First-principles data

Sc₂OS₂ (space group P4/nmm) was studied in LDA, where its density of states within about 0.4 eV of the Fermi level equals 0.214 states/eV per atom.
Lu substituting for Sc (8-fold site) in Sc4PtZn2Ga (space group R-3m) (1 in 16) was studied in r2SCAN, where its density of states within about 0.4 eV of the Fermi level equals 0.510 states/eV per atom.
Within r2SCAN, Co substituting for Si (4-fold site) in Pt2Si3 (space group P63/mmc) (1 in 18) is found to have a density of states within about 0.4 eV of the Fermi level of 0.332 states/eV per atom.
Within PBEsol, the neutral point defect V_Ti in Ti₂WSi₂ (space group P4/mbm) (30 atoms per supercell) is found to have a density of states within about 0.4 eV of the Fermi level of 0.473 states/eV per atom.
The neutral point defect V_Nb (site 5 of 7) in TaNb₁₅ (space group Cmmm) (32 atoms per supercell) was studied in vdW-DF3-opt2, where its density of states within about 0.4 eV of the Fermi level equals 1.403 states/eV per atom.
A neutral Hf-on-In antisite in Hf6PdIn2 (space group P-62m) (27-atom cell) was studied in vdW-DF3-opt2, where its density of states within about 0.4 eV of the Fermi level equals 0.949 states/eV per atom.
The neutral point defect V_Mg in Mg₂Y₂Cu (space group C2/c) (30 atoms per supercell) was studied in PBEsol, where its density of states within about 0.4 eV of the Fermi level equals 0.898 states/eV per atom.
Within OFR2, Y₄Ga₃Al (space group Pmm2) is found to have a density of states within about 0.4 eV of the Fermi level of 0.774 states/eV per atom.
Within r2SCAN+SOC, the neutral point defect Pt_Si in Ba₂PtSi (space group R3m) (28 atoms per supercell) is found to have a density of states within about 0.4 eV of the Fermi level of 0.763 states/eV per atom.
Within r2SCAN, the point defect Ca_Sr in SrPd₄Ag (space group F-43m) (1 out of 4) is found to have a density of states within about 0.4 eV of the Fermi level of 0.563 states/eV per atom.
Ca₂RhPt₃Si₄ (space group P-4m2) was studied in PBEsol, where its density of states within about 0.4 eV of the Fermi level equals 0.403 states/eV per atom.
The neutral point defect Zr_Hf (site 2 of 2) in Hf₄ZrTiN₆ (space group P3) (36 atoms per supercell) was studied in LDA, where its density of states within about 0.4 eV of the Fermi level equals 0.282 states/eV per atom.